ferroselite (FeSe₂) | r²SCAN | main Raman peak position: 194 1/cm | percentage contribution of the strongest mode to the total integrated Raman intensity: 84 | Raman efficiency (strongest line): 41000 ×10⁻⁹ per cm per sr | total Raman scattering efficiency: 49000 ×10⁻⁹ per cm per sr | isotropic average of the electronic dielectric tensor: 18.06
Sr₂Zn₂O₂TeS in P3m1 | r²SCAN | main Raman peak position: 122 1/cm | percentage contribution of the strongest mode to the total integrated Raman intensity: 24 | Raman efficiency (strongest line): 110 ×10⁻⁹ per cm per sr | total Raman scattering efficiency: 460 ×10⁻⁹ per cm per sr | isotropic average of the electronic dielectric tensor: 4.99
Al₂SiSe in I-42d | r²SCAN | main Raman peak position: 315 1/cm | percentage contribution of the strongest mode to the total integrated Raman intensity: 60 | Raman efficiency (strongest line): 2600 ×10⁻⁹ per cm per sr | total Raman scattering efficiency: 4400 ×10⁻⁹ per cm per sr | isotropic average of the electronic dielectric tensor: 8.94
ordered Zr₀.₅Ti₀.₅O₂ in I4₁/a | r²SCAN | main Raman peak position: 330 1/cm | percentage contribution of the strongest mode to the total integrated Raman intensity: 23 | Raman efficiency (strongest line): 400 ×10⁻⁹ per cm per sr | total Raman scattering efficiency: 1800 ×10⁻⁹ per cm per sr | isotropic average of the electronic dielectric tensor: 5.51